formula  symmetry  case  method  remark  result
Mn3Ga2Al  Cmmm, no. 65  -  DFT (r2SCAN)  -  modulus of rigidity 71 GPa; elastic modulus (E) 173 GPa
Sr3TaAs3O  Pnma, no. 62  -  r2SCAN+rVV10  -  net spin moment 0.00 μB per atom
TaAu3  Pm-3m, no. 221  -  DFT (r2SCAN)  -  density ρ 17.99 g/cm3; energy above the convex hull of competing phases 369 meV atom⁻¹; cohesion energy 4.26 eV per atom; DOS(EF) 0.96 per eV per atom
Ca6N3I2Cl  P-3m1, no. 164  -  DFT (r2SCAN)  -  largest eigenvalue of κ_lat (r2SCAN, phonon BTE, T = 300 K) 4.96 W/(m·K)
CrB-type ScSi  Cmcm, no. 63  (010)-oriented surface  DFT (r2SCAN)  -  surface energy γ 1.21 J/m^2
Ti3Si  P4_2/n, no. 86  wavelength: 633, thickness: 10  DFT (PBEsol)  -  CIE 1976 colour parameter b* 3; C* (CIE L*C*h) 3; solar absorptance αs (flat surface) 43 %; daylight transmittance at a film thickness of 10 nm 24 %; width of the hyperbolic energy window 0.00 eV; ΔR between polarizations at 633 nm 1 points
TeI3Cl  Pmn2_1, no. 31  -  optB86b-vdW  -  net spin moment 0.00 μB per atom
pyrochlore La2Sn2O7  -  (211)-oriented surface  DFT (r2SCAN)  may be polar  surface energy γ 1.77 J/m^2
Li8PbO6  R-3  -  DFT (r2SCAN)  -  net spin moment 0.00 μB per atom
Y2CdN  Cmcm, no. 63  -  r2SCAN, Reuss's bound at 300 K  -  bulk modulus (Reuss bound) at room temperature calculated with r²SCAN 81.7 GPa
LiGeSbSe3  P1  -  r2SCAN+rVV10  -  B0 32 GPa
Sn6Te5  C2/m, no. 12  -  r2SCAN with spin-orbit coupling  -  signed inversion gap at the r2SCAN level (positive if normal, negative if inverted) 0.38 eV
Na2CN2  I4/mmm  -  DFT (r2SCAN)  -  theoretical band gap Eg 2.97 eV
Rh2Pt7  P-31m, no. 162  (0001)-oriented surface  r2SCAN+rVV10  -  surface energy γ 1.93 J/m^2
ordered Bi2Te1.5Se1.5  R3m, no. 160  temperature: 600, bands: hse06  Boltzmann transport with scattering in proportion to the density of states (r2SCAN's bands fitted to HSE06's, with spin-orbit coupling)  -  thermoelectric power of the undoped compound at 600 K, with relaxation time inversely proportional to the density of states -136 μV/K
KLaTe2  R-3m, no. 166  -  r2SCAN+rVV10  -  formation enthalpy -1.75 eV per atom
TaSe3  P21/m  -  r2SCAN+rVV10  -  density ρ 7.94 g/cm3; energy above the convex hull of competing phases -52 meV atom⁻¹; cohesion energy 4.87 eV per atom; DOS(EF) 0.15 per eV per atom
MgGa2Se2S2  R-3m, no. 166  -  Boltzmann equation in r2SCAN+rVV10  -  proportion of κL due to wave-like phonon tunnelling at room temperature (Boltzmann equation, r2SCAN) 0.97 %; κL anisotropy (max/min) at room temperature from the r²SCAN phonon BTE 7.89; smallest eigenvalue of the κL tensor at room temperature (r2SCAN-BTE) 2.38 W/(m·K); mean phonon Γ/ω at room temperature (r2SCAN BTE) 1.18 %; direction-averaged lattice thermal conductivity κL at room temperature from dispersion-corrected r2SCAN 13.3 W/(m·K)
TiFeNi6  Fm-3m  -  DFT (r2SCAN)  -  mean atomic volume 11.2 A^3/atom
CsTeSe3  P2_1/c, no. 14  -  hybrid DFT (HSE06)  -  theoretical band gap Eg 1.30 eV
ordered Ba0.5Ca0.5F2  Cmc2_1, no. 36  -  hybrid DFT (HSE06)  -  theoretical band gap Eg 8.51 eV
Li2Co(CO3)2  P2_1/c, no. 14  -  r2SCAN+U  -  modulus of rigidity 32 GPa; elastic modulus (E) 83 GPa
Ta2O5  Pmmn, no. 59  -  r2SCANh  -  net spin moment 0.00 μB per atom
double perovskite Ba2NiMoO6  Fm-3m, no. 225  -  Boltzmann equation in the hybrid HSE06  without scattering by spins  max/min LTC anisotropy at room temperature (DFT-HSE06 + BTE) 1.00; lattice thermal conductivity along the least conductive direction at room temperature (BTE, HSE06) 5.81 W/(m·K); HSE06 lattice thermal conductivity κ_lat at room temperature, averaged over x, y and z 5.81 W/(m·K)